DFT results

We ran HSE06 on L12 Pt₃Ti in Pm3̄m ([001] axis strained by +1%, remaining dimensions unchanged) and found that its energy relative to the unstrained cell is 1.694 meV/atom and its uniaxial stress, positive in tension is 3.699 GPa.
We ran SevenNet-l3i5 (machine-learned potential) on Ca2FeO3Cl in P4/nmm (+2% biaxial strain in the (001) plane, other dimensions held) and found that its energy relative to the unstrained cell is 8.222 meV/atom and its mean in-plane stress, positive in tension is 4.202 GPa.
When Hf₃S₅Se in Cm (+1.5% shear, axes [010] and [100]) is calculated with PET-MAD-S 1.6+D3(BJ) (machine-learned potential), the energy relative to the unstrained cell is 0.333 meV/atom and the shear stress is 0.308 GPa.
When MgHg₂STe₂ in I4̄m2 (-1% (110) biaxial strain) is calculated with PET-OMat-S (machine-learned potential), the energy relative to the unstrained cell is 0.688 meV/atom and the mean in-plane stress, positive in tension is -0.341 GPa.
We ran r2SCAN+D3(BJ)-ATM on Na₂O in Fd3̄m (+2% (111) biaxial strain) and found that its energy relative to the unstrained cell is 2.002 meV/atom and its mean in-plane stress, positive in tension is 0.405 GPa.
When Al₂Ga₃PSb₄ in R3m (uniaxial strain ε = -1.2% along [112̄0]) is calculated with MACE-MPA-0 (machine-learned potential), the energy relative to the unstrained cell is 0.899 meV/atom and the uniaxial stress, positive in tension is -0.852 GPa.
We ran r²SCAN on Al2InAs3 in Cmc21 (+0.75% uniaxial strain along [001]) and found that its energy relative to the unstrained cell is 0.569 meV/atom and its uniaxial stress, positive in tension is 0.989 GPa.
We ran HSE06 on Al₄CaBaO₈ in Pm (-2.25% (100) biaxial strain) (remark: doubtful: two programs disagree under PBEsol) and found that its energy relative to the unstrained cell is 10.84 meV/atom.
We ran SevenNet-0 (machine-learned potential) on Si₂N₂O in Cmc2₁ (+3.6% shear, axes [100] and [010]) and found that its energy relative to the unstrained cell is 3.568 meV/atom and its shear stress is 2.608 GPa.
We ran PET-MAD-S 1.6 (machine-learned potential) on RhLi7 in Fm-3m (+1.12% shear strain between [001] and [110]) and found that its energy relative to the unstrained cell is 0.076 meV/atom and its shear stress is 0.152 GPa.
We ran PBEsol on CoNb₂ in P3̄m1 (-3% equibiaxial strain in (0001), other strain components zero) and found that its energy relative to the unstrained cell is 42.11 meV/atom and its mean in-plane stress, positive in tension is -15.18 GPa.
We ran r²SCAN on X2-Sc₂SiO₅ in C2/c (+1.5% (001) biaxial strain) and found that its energy relative to the unstrained cell is 4.075 meV/atom and its mean in-plane stress, positive in tension is 3.671 GPa.
We ran EAM (force field) on Al₅TaTi₄ in P4/mmm (+0.8% (001) biaxial strain) and found that its energy relative to the unstrained cell is 0.763 meV/atom and its mean in-plane stress, positive in tension is 0.858 GPa.
When Pd₆FeMg in P4/mmm (+2% equibiaxial strain in (001), other strain components zero) is calculated with EAM (force field), the energy relative to the unstrained cell is 11.32 meV/atom and the mean in-plane stress, positive in tension is 5.630 GPa.
When Al₇Mo₆ in R3̄m (uniaxial strain ε = -2% along [0001]) is calculated with EAM (force field) (remark: doubtful: it relaxed to a cell whose proportions differ from the given one's by over 8%), the energy relative to the unstrained cell is 4.096 meV/atom and the uniaxial stress, positive in tension is -3.959 GPa.
When Ga3In3P2Sb4 in Cm (-1.5% biaxial strain in the (001) plane) is calculated with r²SCAN, the energy relative to the unstrained cell is 4.901 meV/atom and the mean in-plane stress, positive in tension is -1.823 GPa.
We ran rVV10 on HfZr3Se12 in Cm (-1.5% uniaxial strain along [010]) and found that its energy relative to the unstrained cell is 2.002 meV/atom and its uniaxial stress, positive in tension is -1.740 GPa.
We ran PET-OMat-S (machine-learned potential) on NiCoFe₂B₄ in Amm2 (-0.5% (010) biaxial strain) and found that its energy relative to the unstrained cell is 0.603 meV/atom and its mean in-plane stress, positive in tension is -2.438 GPa.
We ran rVV10 on SnGeSeTe in R3m (uniaxial strain ε = +1% along [0001]) and found that its energy relative to the unstrained cell is 0.249 meV/atom and its uniaxial stress, positive in tension is 0.273 GPa.
When SnRh₂U₂ in P4/mbm (+4.5% (001) biaxial strain) is calculated with PET-OMat-S (machine-learned potential), the energy relative to the unstrained cell is 31.29 meV/atom and the mean in-plane stress, positive in tension is 5.444 GPa.
We ran MACE-MPA-0 (machine-learned potential) on Au3Cu2 in P-3m1 (+2.4% uniaxial strain along [11-20]) and found that its energy relative to the unstrained cell is -0.555 meV/atom and its uniaxial stress, positive in tension is -0.043 GPa.
We ran PBEsol on Pt₂La₂SiGe₃ in Amm2 ([001] axis strained by +3%, remaining dimensions unchanged) (remark: doubtful) and found that its energy relative to the unstrained cell is 9.634 meV/atom.
We ran MACE-MPA-0 (machine-learned potential) on Sc2CoGaGe in C2/m (-3% uniaxial strain along [100]) and found that its energy relative to the unstrained cell is 5.786 meV/atom and its uniaxial stress, positive in tension is -3.724 GPa.
When Ni₇Pt in P6̄m2 (+2.4% (0001) biaxial strain) is calculated with MEAM (force field), the energy relative to the unstrained cell is 15.11 meV/atom and the mean in-plane stress, positive in tension is 8.207 GPa.
When GeS₂ in I4̄2d (+1% (100) biaxial strain) is calculated with LDA, the energy relative to the unstrained cell is 1.009 meV/atom and the mean in-plane stress, positive in tension is 0.731 GPa.
When GaAlIn₂Zr₄ in Cmmm (-1% (001) biaxial strain) is calculated with HSE06, the energy relative to the unstrained cell is 3.004 meV/atom and the mean in-plane stress, positive in tension is -2.339 GPa.
We ran rigid-ion Morse (force field) on orthorhombic BaSiO₃ (-2.4% (001) biaxial strain) and found that its energy relative to the unstrained cell is 6.247 meV/atom and its mean in-plane stress, positive in tension is -2.563 GPa.
We ran PBEsol on PbSrGe₂O₆ in Fm3̄m (uniaxial strain ε = +1.5% along [111]) and found that its energy relative to the unstrained cell is 2.517 meV/atom and its uniaxial stress, positive in tension is 4.979 GPa.
When RuZrSi in P6̄2m (+3.6% shear, axes [11̄00] and [0001]) is calculated with PET-OMAD-S (machine-learned potential), the energy relative to the unstrained cell is 7.356 meV/atom and the shear stress is 4.198 GPa.
When TcHgF₆ in C2/m (+1.12% shear, axes [001] and [010]) is calculated with rev-vdW-DF2, the energy relative to the unstrained cell is -0.022 meV/atom and the shear stress is -0.029 GPa.
We ran r2SCAN+rVV10 on ZrTi₂Se₅Te in P3m1 (+1.5% (0001) biaxial strain) and found that its energy relative to the unstrained cell is 3.785 meV/atom and its mean in-plane stress, positive in tension is 1.853 GPa.
When SrAg2AuGa4 in I4/mmm (+3.6% uniaxial strain along [001]) is calculated with PET-OMat-S (machine-learned potential) (remark: doubtful: it relaxed to a cell whose proportions differ from the given one's by over 8%), the energy relative to the unstrained cell is 2.685 meV/atom and the uniaxial stress, positive in tension is 0.899 GPa.